DFT results

At the r2SCAN+rVV10 level, non-crystalline silicon zinc titanium oxide (Zn/(Si+Zn+Ti) = 0.19, Ti/(Si+Zn+Ti) = 0.18) (remark: a learned potential made the glass) shows a harmonic heat capacity (100 K) of 0.262 J/(g K), a harmonic heat capacity (150 K) of 0.395 J/(g K), a harmonic heat capacity (200 K) of 0.503 J/(g K), a harmonic heat capacity (250 K) of 0.592 J/(g K), a harmonic heat capacity (300 K) of 0.664 J/(g K) and a harmonic heat capacity (400 K) of 0.772 J/(g K).
At the r2SCAN+rVV10 level, non-crystalline indium gallium silicon oxide (Ga/(In+Ga+Si) = 0.19, Si/(In+Ga+Si) = 0.1) (remark: a learned potential made the glass) shows a harmonic heat capacity (100 K) of 0.176 J/(g K), a harmonic heat capacity (150 K) of 0.255 J/(g K), a harmonic heat capacity (200 K) of 0.316 J/(g K), a harmonic heat capacity (250 K) of 0.362 J/(g K), a harmonic heat capacity (300 K) of 0.396 J/(g K) and a harmonic heat capacity (400 K) of 0.440 J/(g K).
According to DFT-r2SCAN, a-Fe-B-Co-P (5 at.% B, 5 at.% Co and 5 at.% P, balance Fe) (remark: a learned potential made the glass; some cells are partly ordered) has a harmonic heat capacity (100 K) of 0.244 J/(g K), a harmonic heat capacity (150 K) of 0.334 J/(g K), a harmonic heat capacity (200 K) of 0.382 J/(g K), a harmonic heat capacity (250 K) of 0.410 J/(g K), a harmonic heat capacity (300 K) of 0.427 J/(g K) and a harmonic heat capacity (400 K) of 0.445 J/(g K).
At the r2SCAN+rVV10 level, non-crystalline SiBLaON (28.2 at.% Si, 7 at.% B, 6.2 at.% La, 23.4 at.% O and 35.2 at.% N) (remark: a learned potential made the glass) shows a harmonic heat capacity (100 K) of 0.184 J/(g K), a harmonic heat capacity (150 K) of 0.298 J/(g K), a harmonic heat capacity (200 K) of 0.400 J/(g K), a harmonic heat capacity (250 K) of 0.488 J/(g K), a harmonic heat capacity (300 K) of 0.563 J/(g K) and a harmonic heat capacity (400 K) of 0.675 J/(g K).
According to r2SCAN+rVV10, non-crystalline gallium tin indium zinc oxide (Sn/(Ga+Sn+In+Zn) = 0.24, In/(Ga+Sn+In+Zn) = 0.2, Zn/(Ga+Sn+In+Zn) = 0.2) (remark: a learned potential made the glass) has a harmonic heat capacity (100 K) of 0.184 J/(g K), a harmonic heat capacity (150 K) of 0.270 J/(g K), a harmonic heat capacity (200 K) of 0.336 J/(g K), a harmonic heat capacity (250 K) of 0.386 J/(g K), a harmonic heat capacity (300 K) of 0.422 J/(g K) and a harmonic heat capacity (400 K) of 0.468 J/(g K).
According to r2SCAN+rVV10, non-crystalline tin gallium aluminum oxide (Ga/(Sn+Ga+Al) = 0.36, Al/(Sn+Ga+Al) = 0.24) (remark: a learned potential made the glass) has a harmonic heat capacity (500 K) of 0.555 J/(g K) and a harmonic heat capacity (600 K) of 0.576 J/(g K).
According to r2SCAN+rVV10, amorphous Ge16Se84 (remark: a learned potential made the glass) has a harmonic heat capacity (500 K) of 0.314 J/(g K) and a harmonic heat capacity (600 K) of 0.316 J/(g K).
At the r2SCAN+rVV10 level, non-crystalline As-Se-In (40 at.% Se and 15 at.% In, balance As) (remark: a learned potential made the glass) shows a harmonic heat capacity (500 K) of 0.297 J/(g K) and a harmonic heat capacity (600 K) of 0.299 J/(g K).
According to r2SCAN+rVV10, amorphous Ge47In13Te40 (remark: a learned potential made the glass) has a harmonic heat capacity (100 K) of 0.190 J/(g K), a harmonic heat capacity (150 K) of 0.218 J/(g K), a harmonic heat capacity (200 K) of 0.230 J/(g K), a harmonic heat capacity (250 K) of 0.237 J/(g K), a harmonic heat capacity (300 K) of 0.240 J/(g K) and a harmonic heat capacity (400 K) of 0.244 J/(g K).
At the r2SCAN+rVV10 level, non-crystalline zinc indium germanium silicon oxide (In/(Zn+In+Ge+Si) = 0.14, Ge/(Zn+In+Ge+Si) = 0.13, Si/(Zn+In+Ge+Si) = 0.08) (remark: a learned potential made the glass) shows a harmonic heat capacity (500 K) of 0.561 J/(g K) and a harmonic heat capacity (600 K) of 0.579 J/(g K).
At the r2SCAN+rVV10 level, amorphous Zr58La25Hf17 oxide (remark: a learned potential made the glass) shows a harmonic heat capacity (500 K) of 0.439 J/(g K) and a harmonic heat capacity (600 K) of 0.452 J/(g K).
At the r2SCAN+rVV10 level, non-crystalline hafnium tantalum oxide (Ta/(Hf+Ta) = 0.35) (remark: a learned potential made the glass) shows a harmonic heat capacity (100 K) of 0.118 J/(g K), a harmonic heat capacity (150 K) of 0.174 J/(g K), a harmonic heat capacity (200 K) of 0.218 J/(g K), a harmonic heat capacity (250 K) of 0.251 J/(g K), a harmonic heat capacity (300 K) of 0.276 J/(g K) and a harmonic heat capacity (400 K) of 0.309 J/(g K).
According to r2SCAN+rVV10, amorphous Si61Al24Ca15 oxynitride with 16% N (remark: a learned potential made the glass) has a harmonic heat capacity (100 K) of 0.253 J/(g K), a harmonic heat capacity (150 K) of 0.407 J/(g K), a harmonic heat capacity (200 K) of 0.537 J/(g K), a harmonic heat capacity (250 K) of 0.645 J/(g K), a harmonic heat capacity (300 K) of 0.735 J/(g K) and a harmonic heat capacity (400 K) of 0.867 J/(g K).
At the DFT-r2SCAN level, a-Zr-P-Si-Pt (19 at.% P, 8 at.% Si and 5 at.% Pt, balance Zr) (remark: a learned potential made the glass) shows a harmonic heat capacity (100 K) of 0.187 J/(g K), a harmonic heat capacity (150 K) of 0.239 J/(g K), a harmonic heat capacity (200 K) of 0.265 J/(g K), a harmonic heat capacity (250 K) of 0.280 J/(g K), a harmonic heat capacity (300 K) of 0.289 J/(g K) and a harmonic heat capacity (400 K) of 0.299 J/(g K).
According to r2SCAN+rVV10, non-crystalline bismuth tantalum oxide (Ta/(Bi+Ta) = 0.39) (remark: a learned potential made the glass) has a harmonic heat capacity (100 K) of 0.129 J/(g K), a harmonic heat capacity (150 K) of 0.175 J/(g K), a harmonic heat capacity (200 K) of 0.209 J/(g K), a harmonic heat capacity (250 K) of 0.234 J/(g K), a harmonic heat capacity (300 K) of 0.252 J/(g K) and a harmonic heat capacity (400 K) of 0.274 J/(g K).
At the r2SCAN+rVV10 level, non-crystalline indium magnesium aluminum oxide (Mg/(In+Mg+Al) = 0.18, Al/(In+Mg+Al) = 0.14) (remark: a learned potential made the glass) shows a harmonic heat capacity (100 K) of 0.177 J/(g K), a harmonic heat capacity (150 K) of 0.266 J/(g K), a harmonic heat capacity (200 K) of 0.336 J/(g K), a harmonic heat capacity (250 K) of 0.387 J/(g K), a harmonic heat capacity (300 K) of 0.424 J/(g K) and a harmonic heat capacity (400 K) of 0.471 J/(g K).
At the DFT-r2SCAN level, a-Co-B-W (28 at.% B and 6 at.% W, balance Co) (remark: a learned potential made the glass) shows a harmonic heat capacity (100 K) of 0.191 J/(g K), a harmonic heat capacity (150 K) of 0.277 J/(g K), a harmonic heat capacity (200 K) of 0.332 J/(g K), a harmonic heat capacity (250 K) of 0.369 J/(g K), a harmonic heat capacity (300 K) of 0.393 J/(g K) and a harmonic heat capacity (400 K) of 0.423 J/(g K).
According to r2SCAN+rVV10, non-crystalline As-Te-Se (40 at.% Te and 11 at.% Se, balance As) (remark: a learned potential made the glass) has a harmonic heat capacity (100 K) of 0.195 J/(g K), a harmonic heat capacity (150 K) of 0.225 J/(g K), a harmonic heat capacity (200 K) of 0.238 J/(g K), a harmonic heat capacity (250 K) of 0.245 J/(g K), a harmonic heat capacity (300 K) of 0.249 J/(g K) and a harmonic heat capacity (400 K) of 0.253 J/(g K).
At the r2SCAN+rVV10 level, non-crystalline hafnium lead oxide (Hf₀.₉₃Pb₀.₀₇O₁.₉₃) (remark: a learned potential made the glass) shows a harmonic heat capacity (500 K) of 0.310 J/(g K) and a harmonic heat capacity (600 K) of 0.320 J/(g K).
At the r2SCAN+rVV10 level, amorphous Y53Lu27Hf20 oxide (remark: a learned potential made the glass) shows a harmonic heat capacity (100 K) of 0.148 J/(g K), a harmonic heat capacity (150 K) of 0.219 J/(g K), a harmonic heat capacity (200 K) of 0.271 J/(g K), a harmonic heat capacity (250 K) of 0.308 J/(g K), a harmonic heat capacity (300 K) of 0.333 J/(g K) and a harmonic heat capacity (400 K) of 0.365 J/(g K).
At the r2SCAN+rVV10 level, non-crystalline aluminum germanium boron oxide (Al₀.₇₇Ge₀.₁₃B₀.₁O₁.₅₆₅) (remark: a learned potential made the glass) shows a harmonic heat capacity (500 K) of 0.934 J/(g K) and a harmonic heat capacity (600 K) of 0.987 J/(g K).
According to r2SCAN+rVV10, non-crystalline zinc hafnium oxide (Zn₀.₇₆Hf₀.₂₄O₁.₂₄) (remark: a learned potential made the glass) has a harmonic heat capacity (100 K) of 0.190 J/(g K), a harmonic heat capacity (150 K) of 0.267 J/(g K), a harmonic heat capacity (200 K) of 0.325 J/(g K), a harmonic heat capacity (250 K) of 0.367 J/(g K), a harmonic heat capacity (300 K) of 0.396 J/(g K) and a harmonic heat capacity (400 K) of 0.433 J/(g K).
At the r2SCAN+rVV10 level, non-crystalline SiYON (36.3 at.% Si, 2.3 at.% Y, 31.9 at.% O and 29.5 at.% N) (remark: a learned potential made the glass) shows a harmonic heat capacity (100 K) of 0.197 J/(g K), a harmonic heat capacity (150 K) of 0.340 J/(g K), a harmonic heat capacity (200 K) of 0.467 J/(g K), a harmonic heat capacity (250 K) of 0.577 J/(g K), a harmonic heat capacity (300 K) of 0.669 J/(g K) and a harmonic heat capacity (400 K) of 0.810 J/(g K).
According to r2SCAN+rVV10, amorphous Ge16Se57S27 (remark: a learned potential made the glass) has a harmonic heat capacity (500 K) of 0.371 J/(g K) and a harmonic heat capacity (600 K) of 0.374 J/(g K).